1. TiN(001)–amorphous HfO2–TiN(001) junction with O added at an areal density of 5.2 nm⁻², Hf atom (bonded to 6 O at 2.05 to 2.19 Å; 3.0 Å from the defect's centre; 2.9 Å into the amorphous HfO2 from the electrode's outer plane) at an N vacancy (in the electrode's outer plane) in a stack: PBEsol ΔSCF on r2SCAN geometries (remark: atoms' shifts narrowly missed their lab check; one small model of the interface; the stack has a lower, rebuilt form; atoms move off their sites; the oxide's binding energies are probably too high) EB^F(Hf 4f, solid) − EB^V(Hf 4f, HfF4 gas) -8.58 eV